the reaction MoO2I2* + H* → MoO2I* + HI* on Mo(321)
functional: rev-vdW-DF2
remark: this method missed its lab check; only an estimate, as no saddle converged; the top lies below the separated reactants or products
activation energy relative to the separately adsorbed reactants: 2.16 eV

β-Ga₂O₃ (space group C2/m) doped with 6.3×10²⁰ cm⁻³ Ta substituting for 1.67% of the Ga, r2SCAN cell dimensions of the dopant-free crystal, periodic neutral dopants on 6-coordinate sites with O ligands, spin-orbit effects excluded
functional: LAK on r2SCAN geometries
remark: not checked against measurements
mean energy of the second-lowest majority-spin Ta d level in the conduction band (above the valence band edge): 4.86 eV
bottom of the second-lowest majority-spin Ta d level in the conduction band (above the valence band edge): 4.78 eV
top of the second-lowest majority-spin Ta d level in the conduction band (above the valence band edge): 5.00 eV
filling of the second-lowest majority-spin Ta d level in the conduction band: 0.0 %
share on Ta of the second-lowest majority-spin Ta d level in the conduction band: 68 %

the reaction H2* → 2 H* on Mo/Si-terminated tetragonal MoSi2(110)
functional: RPBE//rev-vdW-DF2
remark: not checked against measurements
energy of reaction with all species adsorbed separately: 0.20 eV

4H-silicon carbide, O-O pair (OC–OC), 4H polytype, +2 charge state, C site with 4 Si neighbors at 1.88–1.90 Å
functional: r²SCAN
remark: such values missed their lab check
C 1s initial-state CLS (binding-energy scale, perfect-crystal reference) of one atom at a distance of 2.5 Å from the defect centre: 0.91 eV
C 1s initial-state CLS (binding-energy scale, perfect-crystal reference) of one atom at a distance of 2.6 Å from the defect centre: 1.00 eV
initial-state ΔEB(C 1s), defective minus perfect crystal, for a single atom 3.0 Å from the defect centre (lower signed value of 2 site types there): 0.86 eV
initial-state C 1s core-level shift (CLS, binding-energy scale) from pristine bulk for one atom in the shell 3.0 Å from the defect center, higher in value of the shell's 2 site classes: 1.04 eV
C 1s initial-state CLS (binding-energy scale, perfect-crystal reference) of one atom at a distance of 3.4 Å from the defect centre: 0.73 eV
initial-state ΔEB(C 1s), defective minus perfect crystal, for a single atom 3.6 Å from the defect centre (lower signed value of 2 site types there): 0.71 eV

gaseous CoCp(CO)(NH3), name: ammine(carbonyl)(cyclopentadienyl)cobalt
functional: ωB97M-V//ωB97X-D3(BJ)
remark: not checked against measurements; spin-contaminated
vertical photodetachment energy of the anion (loosely associated fragments): 1.56 eV

HfO₂ in space group Pca2₁ (No. 29), εxx = εyy = +1% referred to the polar phase's (111) plane, this phase's own lowest-energy orientation
functional: r2SCAN+rVV10
effective coordination number of hafnium: 6.8
average bond length of Hf: 2.138 Å
effective coordination number of oxygen: 3.4
average bond length of O: 2.137 Å

CH₃NHCH/Ir(111) adsorption system
functional: rev-vdW-DF2
Bader charge on the adsorbate (net): -0.07 e
ΔΦ (after minus before adsorption) at one adsorbate per 1.03 nm²: -1.05 eV
highest harmonic vibrational frequency of the adsorbate: 3304 cm⁻¹

dried amorphous SiO2, with strained, exposed Si and 1.4 free OH per nm², reaction [C6H6N]* + Ru(tmm)(CO)3 → [C6H6N]Ru(tmm)(CO)2* + CO (Ru(tmm)(CO)3 = tricarbonyl(trimethylenemethane)ruthenium) at a full inhibitor layer of aniline (bound by aniline → C6H6N* + H*; 1.4 per nm²), less one molecule per cell,, 1.45 nm² cell
functional: ωB97M-V//r2SCAN+rVV10
remark: not checked against measurements; one patch of a glass that a learned potential made; the slab has a lower form
ΔE, separated reactants → adsorbed products: 0.87 eV